DFT results

We ran PBE0-D3(BJ) on the gas-phase reaction MoO(NEtMe)4 → MoO(NEtMe)3 + NEtMe and found that its Mo-N internuclear distance to the outgoing ligand in the undissociated reactant is 2.019 Å, its summed Wiberg-Mayer bond order to the departing ligand is 0.80, its relaxed force constant of the breaking bond is 268 N/m, its QTAIM charge of the leaving ligand in the reactant is -0.42 e and its electronic dissociation energy with fragments kept at their geometries in the reactant is 267 kJ mol⁻¹.
When the gas-phase reaction ZnCl2 + HF → ZnFCl + HCl is calculated with ωB97M(2)//PBE0-D3(BJ) (remark: not checked against measurements; the saddle lies below the separated products; the barrier from the reactants' complex may be much higher), the single-step enthalpy of the transition state relative to separated reactants at 298 K is 34.7 kJ mol⁻¹.